Calculated properties

| compound | system | theory | remark | stable charge state at the VBM of amorphous In₃GaZn₂O₈ [e] | q at EF = E_CBM of amorphous In₃GaZn₂O₈ [e] |
|---|---|---|---|---|---|
| O_i point defect near the interface of a-HfO₂ on a-In₃GaZn₂O₈ | depth 1.4 Å in a-HfO₂ from interface 2, q = 0: 2 Hf and 1 O neighbours, q = -2: 2 Hf and 1 Zn neighbours | HISS | one site in one model; shallow levels aren't counted; the defect moves or rebonds away from this site | 0.00 | -2 |
| Zn_Al near the a-Al₂O₃/a-In₃GaZn₂O₈ interface | d = 0.3 Å from interface 1 into a-In₃GaZn₂O₈, local coordination 5 × O | TASK | one site in one model; shallow levels aren't counted | 0.00 | -1 |